KNa5Bi2 [I4_1/amd, No. 141] was studied in r2SCAN+rVV10, where its calculated VBM–CBM gap equals 0.40 eV. RbKPtC2 [P-3m1, No. 164] was studied in DFT-HSE06, where its calculated VBM–CBM gap equals 1.73 eV. Within DFT-PBE, Ta5RhB4 [P4/mnc, No. 128] is found to have a calculated VBM–CBM gap of 0.00 eV. Within DFT-PBE, Ta2OsIrSi2 [P2_1/m, No. 11] is found to have a calculated VBM–CBM gap of 0.00 eV. CsMnAs [P4/nmm, No. 129] was studied in DFT-r2SCAN, where its calculated VBM–CBM gap equals 1.19 eV. Within DFT-HSE06, K2CoFeTe3 [Cm, No. 8] is found to have a calculated VBM–CBM gap of 0.73 eV. Within DFT-r2SCAN, Gd2Ni17 [R-3m, No. 166] is found to have a calculated VBM–CBM gap of 0.00 eV. Within DFT-r2SCAN, Ba11Gd4O17 [P-1, No. 2] is found to have a calculated VBM–CBM gap of 3.11 eV. NaSn2BS6 [I-42d, No. 122] was studied in DFT-r2SCAN, where its calculated VBM–CBM gap equals 2.43 eV. Within DFT-HSE06, Cs2NaAu6Bi [Fm-3m, No. 225] is found to have a calculated VBM–CBM gap of 0.00 eV. Li2SiAs2 [I-42d, No. 122] was studied in DFT-HSE06, where its calculated VBM–CBM gap equals 1.91 eV. Zr2Be4H3 [P-6m2] was studied in DFT-PBE, where its calculated VBM–CBM gap equals 0.00 eV. Within DFT-HSE06, Cs3AuSn4 [Imm2, No. 44] is found to have a calculated VBM–CBM gap of 1.04 eV. NaLuTe2 [P-3m1, No. 164] was studied in DFT-HSE06, where its calculated VBM–CBM gap equals 1.91 eV. Rb2SrHfO4 [P2/c, No. 13] was studied in DFT-HSE06, where its calculated VBM–CBM gap equals 5.02 eV. Tl2PbTe2 [R-3m, No. 166] was studied in r2SCAN+rVV10, where its calculated VBM–CBM gap equals 0.31 eV.